Simulation summary

PET-OMat-S (machine-learned potential) gives TaNb3Ga2B2 in #8 a formation energy of -0.43 eV per atom.
GGA-PBEsol predicts that Cd2HgSTe2 in #44 has a formation energy of -0.33 eV per atom.
r²SCAN+SOC predicts that KLi4NBr2 in #166 (remark: doubtful: it includes the strain energy of another functional's geometry) has a formation energy of -1.15 eV per atom.
PET-MAD-S 1.6 (machine-learned potential) predicts that K2HgF5 in #123 has a formation energy of -2.13 eV per atom.